| Formula | Space group | Case | Theory | Remark | Result |
|---|---|---|---|---|---|
| Hf0.5Zr0.5O2 doped with 6.25% W (cation-site basis) in the polar orthorhombic Pca2_1 phase, with 3.12% cation vacancies (cation-site basis) as charge compensation | - | 0 GPa, one Zr15Hf14W2O64 quasirandom supercell, spatially uniform +P to −P switching, cross-plane oxygen motion through Pbcm | r2SCAN meta-GGA | not checked against measurements | polarization reversal barrier 155.3 meV per formula unit; energy of the switched state relative to the initial state, with the dopant sites unchanged 3.4 meV per formula unit; Ps = ΔP/2 along the c axis 69.3 μC/cm2 |
| amorphous Al2O3 with 7.2 OH per nm² | - | reaction O-H* + HfCl4 → O-HfCl3* + HCl at a full inhibitor layer of ethanol (bound by EtOH + OH* → C2H5O* + H2O; 5.4 per nm²), 1.11 nm² cell, gas at 10 Pa | transition-state theory on r²SCAN+rVV10 | not checked against measurements; one patch of a glass that a learned potential made; the slab has a lower form; with estimated vibrations | log10 of the attempt frequency for reaction from the adsorbed state in s⁻¹ at 250 °C 13.1; log10 of the surface reaction rate constant relative to the adsorbed state, k in s⁻¹, T = 250 °C 3.6 |
| m-HfO2 | - | interstitial aluminum | r2SCAN meta-GGA | - | nearest-neighbor Al-O distance (charge state +3) 1.79 Å; nearest-neighbor Al-O distance (charge state +1) 1.78 Å |
| isolated Co⁰–Rb⁰ atom pair | - | b = 0 trajectory on the lowest electronic state found, as a function of relative translational energy | scalar-relativistic Hartree-Fock | not checked against measurements | distance of closest approach r0 at E = 3 eV 2.322 Å; distance of closest approach r0 at E = 10 eV 1.681 Å; distance of closest approach r0 at E = 30 eV 1.333 Å; distance of closest approach r0 at E = 100 eV 1.026 Å; distance of closest approach r0 at E = 300 eV 0.804 Å; distance of closest approach r0 at E = 1000 eV 0.583 Å |
| the reactant complex of the gas-phase ligand exchange CuCl + Zn(C2H5)2 → Cu(C2H5) + Zn(C2H5)Cl | - | singlet | ωB97X-D3(BJ) | - | entropy minus the summed entropies of the isolated reactants, all at 1 bar and 298 K -143.6 J/(mol K); length of the additional Cu-Zn bond between the two reactants 2.38 Å; Cu–Zn Mayer BO (additional inter-reactant bond) 0.33; length of the additional Cu-H bond between the two reactants 2.00 Å; Cu–H Mayer BO (additional inter-reactant bond) 0.12; Hirshfeld charge of the first reactant fragment -0.16 e |
| α-quartz SiO2 | P3221 | As on Si's site next to C on O's site, charge 0, spin 1/2, about C1 symmetry, nucleus: O with 1 Si at 1.61 Å and 1 As at 1.79 Å, 2.67 Å from the atom with the most spin | HSE06 hybrid DFT | - | isotropic ¹⁷O hyperfine constant A_iso -13.0 MHz; b(¹⁷O) in A∥ = a + 2b -3.16 MHz; electric quadrupole interaction constant eQV_zz/h of O-17 -6.19 MHz; η_EFG 0.50; net unpaired spin inside the atomic Voronoi polyhedron 0.018 electrons; s-projected spin magnetization within the atom's PAW sphere 0.002 electrons |
| reaction Mo((CH3)3CN)* → Mo(CH3C(CH2)(CH3)N)* + H* on Mo/N-terminated β-Mo2N(001) | - | - | rev-vdW-DF2 | this method missed its lab check; the program warned about an electronic state | ETS − EIS, with the adsorbed reactant as initial state 0.85 eV |
| the aqueous cleavage of the Ge-Si bond of Ge(GeH3)2(OH)-SiH3 (a cluster model of SiGe) by OH⁻ | - | 3 further explicit waters, etchant at 1 mol/L, associative path | LC-ωPBE-D3(BJ)/SMD//B3LYP-D4 | this method missed its lab check | G_rel of the product complex (25 °C, reference: infinitely separated reactants) 11.5 kJ/mol |
| reaction 3 Ni(CH2CHCH2)Cp(g) + 1/2 [AlCl3]2(g) + 9/10 H2(g) → Ni3Al(s) + 24/5 CpH(g) + 3 HCl(g) | - | - | CCSD(T) with measured sublimation enthalpies and rev-vdW-DF2's formation energy of the solid | - | enthalpy of reaction at 298 K 2.54 eV |
| decomposition of surface-bound CH3C(CH)O to surface-bound CH3C(C)O and hydrogen adatom on Cu(111) | - | - | rev-vdW-DF2 | this method missed its lab check | ETS − EIS, with the adsorbed reactant as initial state 1.45 eV |
| Al7InN8 | Cm | tungsten on the indium site, ordered alloy, chemical potentials referenced to the elemental phases | HSE06 hybrid DFT | a hybrid suits this metal reservoir poorly; not checked against measurements | formation energy at the VBM for charge state -1 7.06 eV |
| an isolated pair of neutral B atoms | - | lowest electronic state found, relative to the separate atoms | scalar-relativistic r²SCAN | not checked against measurements | E_int at R = 1.2 Å -0.800 eV; E_int at R = 1.3 Å -2.535 eV |
| the gas-phase dissociative ionization e⁻ + HfI4 → HfI3⁺ + I + 2 e⁻ | - | - | CCSD(T)//ωB97X-D3(BJ) | not checked against measurements | thermochemical threshold Eth(0 K) 10.93 eV |
| clean Ru(0001) | - | C atom (bonded to 3 H and N; one of 8 alike) of intact adsorbed Ti(NMe2)4, coverage = 0.99/nm2 | r²SCAN+rVV10 | - | d_min(C–H) 1.09 Å; C-H bond length (max) 1.11 Å; d_C-N 1.47 Å; height above the topmost non-hydrogen atom of the adsorbate-free surface 2.8 Å |
| anatase TiO2 with 1 Y for Ti and 1 Sb for Ti in 8 formula units | - | lowest arrangement found, stress-free, space group P1 | DD-PBE0 on r²SCAN+rVV10 geometries | not checked against measurements | theoretical band-gap energy 3.87 eV |
| amorphous indium gallium zinc oxide with an atomic ratio of In:Ga:Zn = 10:1:1 | - | In atom (bonded to 6 O at 2.10 to 2.59 Å), quenched structure 2, no defects | HSE06 on r²SCAN geometries | such values missed their lab check, which had only other elements; a learned potential made the glass | nuclear quadrupole interaction constant C_Q(¹¹⁵In) -257 MHz |
| CH3CC* + O* -> CH2CC* + OH* on Mo (110) | - | - | harmonic transition-state theory on RPBE//rev-vdW-DF2 | - | log10 k_fwd (s⁻¹ per site, unit coverages) at 200 °C -5.9; log10 k_fwd (s⁻¹ per site, unit coverages) at 300 °C -2.6; log10 k_fwd (s⁻¹ per site, unit coverages) at 400 °C -0.4; log10 of the reverse rate constant in s⁻¹ at 300 °C, per site at unit coverages 9.2 |
| clean W(110) | - | C atom (bonded to 3 C and Ru) of intact adsorbed Ru(EtCp)2, coverage = 0.88/nm2 | r²SCAN ΔSCF on r²SCAN+rVV10 geometries | not checked against measurements; partly dissociated, with a bond stretched by over 18% | core-level C 1s binding-energy shift (relative to C bonded to 3 C and Ru in gaseous Ru(EtCp)2, after adding the adsorbate-free surface's work function) -0.38 eV; initial-state part of the C 1s shift (relative to C bonded to 3 C and Ru in gaseous Ru(EtCp)2, after adding the adsorbate-free surface's work function) 1.97 eV; final-state (screening) part of the C 1s shift (relative to C bonded to 3 C and Ru in gaseous Ru(EtCp)2, after adding the adsorbate-free surface's work function) -2.35 eV |
| a-InGaZnO4 at a low density of 4.75 g/cm³ | - | O atom (neighbours Ga at 1.86 Å (which has 4 O), Zn at 2.00 Å (3 O), Zn at 2.06 Å (4 O), In at 2.32 Å (6 O)), quenched structure 8, no defects | r2SCAN meta-GGA | not checked against measurements; a learned potential made the glass | O 1s XPS binding energy shift (initial-state approximation) referenced to the mean of all O sites in the defect-free film -0.14 eV |
| wurtzite AlN | P63mc | Ru on Al's site, in its lowest form at each charge | HSE06 hybrid DFT | not checked against measurements | thermodynamic transition level ε(+1/0) relative to the valence band maximum at a hydrostatic volumetric strain of -1.5% 2.793 eV; thermodynamic transition level ε(+1/0) relative to the valence band maximum at a hydrostatic volumetric strain of +1.5% 2.758 eV; CTL (+1/0) referenced to the valence band edge, -2% in-plane biaxial strain on (001) 3.080 eV; CTL (+1/0) referenced to the valence band edge, +2% in-plane biaxial strain on (001) 2.469 eV; defect level E(+1/0) − Ev in the most stable orientation, uniaxially stressed along [100] to -1% strain 2.797 eV; defect level E(+1/0) − Ev in the most stable orientation, uniaxially stressed along [100] to +1% strain 2.681 eV |
| β-Si3N4 | P63/m | C on N's site next to a vacancy of N, charge +1, spin 1/2, on the N site with 3 Si at a mean 1.74 Å and the N site with 3 Si at a mean 1.74 Å, about C1 symmetry, nucleus: Si with 2 N at 1.74 Å and 1 C at 1.85 Å, 1.85 Å from the atom with the most spin | DD-PBE0 on HSE06 geometries | this charge is never the stable one; the isotropic part lacks core polarization | isotropic HFCC of ²⁹Si 34.2 MHz; ²⁹Si anisotropic hyperfine parameter b (with A∥ = a + 2b) 1.16 MHz |
| scission of surface-bound CH2C(O)CHC(C)O into surface-bound CC(O)CHCO and CH2 on Co(0001) | - | - | rev-vdW-DF2 | - | C–C separation in the transition state of the bond undergoing scission 2.04 Å; absolute value of the transition-state imaginary frequency, frozen slab 347 1/cm; net adsorbate charge at the transition state from Bader analysis -1.87 e; ZPE correction to the forward barrier -0.12 eV |
| layer of adsorbed PF3 on Mo/Si-terminated tetragonal MoSi2(110) | - | periodic surface cell of 1.25 square nanometres | rev-vdW-DF2 | - | work function Φ at 3.2 nm⁻² 5.44 eV; Bader net charge per adsorbed species (mean) at 3.2/nm² -0.20 e; work function Φ at 4.0 nm⁻² 5.56 eV; Bader net charge per adsorbed species (mean) at 4.0/nm² -0.19 e; work function Φ at 4.8 nm⁻² 5.65 eV; Bader net charge per adsorbed species (mean) at 4.8/nm² -0.18 e |
| amorphous indium gallium zinc oxide with an atomic ratio of In:Ga:Zn = 1:1:2 | - | O atom (bonded to 1 Ga and 2 Zn; 2.86 Å from the defect) at an O vacancy holding one H (charge +1; as H on metal; the missing O was bonded to 1 In and 3 Zn; nearest metals Zn at 1.8 Å, In at 2.1 Å, Zn at 2.3 Å, Zn at 2.5 Å and Zn at 3.6 Å) | r2SCAN meta-GGA | not checked against measurements; a learned potential made the glass; without the cell's charged background, about 0.2 eV higher per unit of positive charge; with the core hole its sign may differ | O 1s XPS binding energy shift (initial-state approximation) referenced to the mean of all O sites in the defect-free film -0.08 eV; ΔEB(O 1s, initial state) with respect to the same site in the defect-free cell 0.27 eV |
| reaction Ti(N(CH3)2)Cl2* → TiCl2* + N(CH3)2* on Si/Ti-terminated C54-TiSi2(131) (axes a < b < c) | - | - | optB88-vdW//rev-vdW-DF2 | this method puts whole depositions too far uphill | ΔE of reaction with adsorbates at infinite separation 0.21 eV |
| C | Fd-3m | interstitial aluminum, net charge -1 per defect, number density 1 x 10^20/cm^3, scattering by free charge carriers excluded | r²SCAN + T-matrix and Boltzmann transport | this method missed its lab check on dopants that give free carriers | 200 K lattice thermal conductivity 1050 W/mK; 400 K lattice thermal conductivity 380 W/mK; 600 K lattice thermal conductivity 306 W/mK |
| Al | Fm-3m | compressed along the [110] axis, cell otherwise free to relax | r2SCAN meta-GGA | - | transverse strain perpendicular to the loading direction and to [001] at 0.8% compressive strain 0.2 %; transverse strain perpendicular to the loading direction and to [001] at 2% compressive strain 0.5 %; transverse strain perpendicular to the loading direction and to [001] at 4% compressive strain 1.0 %; transverse strain perpendicular to the loading direction and to [001] at 6% compressive strain 1.5 %; transverse strain perpendicular to the loading direction and to [001] at 8% compressive strain 2.1 %; transverse strain perpendicular to the loading direction and to [001] at 10% compressive strain 2.5 % |
| gaseous BH3(NHMe2) | - | name: (dimethylamine)trihydridoboron | binary-encounter-Bethe (BEB) theory on Hartree-Fock orbitals with an ωB97M-V threshold | not checked against measurements | σ_ion (total, electron impact, 12 eV) 0.514 Å²; σ_ion (total, electron impact, 15 eV) 1.56 Å²; σ_ion (total, electron impact, 20 eV) 3.91 Å²; σ_ion (total, electron impact, 30 eV) 7.59 Å²; σ_ion (total, electron impact, 50 eV) 10.6 Å²; σ_ion (total, electron impact, 70 eV) 11.2 Å² |
| Si(001) 2×1 surface without co-adsorbates | - | reaction SiHCl* → SiCl* + H* (decomposition of an adsorbed fragment; the group's H moves to a surface Si atom that is bonded to its site) bridging neighbouring atoms of two dimers in one row (Si and Si), 2.36 nm² simulation cell | RPBE//r²SCAN+rVV10 | r2SCAN+rVV10 missed its lab check on barriers; a spin crossing wasn't calculated; a state with two lone dangling bonds may have a lower, spin-polarized form; its electronic state is in doubt | reverse barrier 0.72 eV |
| interstitial N2 molecule in a-InGaZnO of composition In:Ga:Zn = 5:1:6 | - | charge 0, as an N2 molecule, with N bonded to no metal, and N bonded to Zn at 2.46 Å | r2SCAN meta-GGA | a learned potential made the glass | length of the N-N bond 1.096 Å; highest harmonic wavenumber of the defect with the host atoms frozen 2355 1/cm; average partial charge of that nitrogen from Bader analysis -0.06 e |
| freestanding (100)-oriented tetragonal ZrO2 (P42/nmc) thin film with a thickness of 8 cation layers | - | indexing cell: 3.6 × 3.6 × 5.2 Å, surface substitution: O → 2 F, count on each face: 3 per 37 Å² cell | LDA on r²SCAN+rVV10 geometries | not checked against measurements; it may have no barrier to the lower form; rough, as the bare film leaves this phase; only metastable | substitution energy per O replaced with 2 F, relative to the clean slab, with HF as reactant and H2O as by-product (negative if exothermic) -1.784 eV |
| amorphous In-Ga-Zn oxide (In:Ga:Zn = 2:2:1) | - | In atom (bonded to 6 O; 2.63 Å from the defect) at interstitial H (charge +1; as a hydroxyl; nearest metals In at 2.3 Å, Ga at 2.6 Å, In at 2.6 Å, In at 2.7 Å and Ga at 2.9 Å) | r2SCAN meta-GGA | not checked against measurements; a learned potential made the glass; without the cell's charged background, about 0.2 eV higher per unit of positive charge; with the core hole its sign may differ | In 1s XPS binding energy shift (initial-state approximation) referenced to the mean of all In sites in the defect-free film -0.13 eV; ΔEB(In 1s, initial state) with respect to the same site in the defect-free cell -0.11 eV |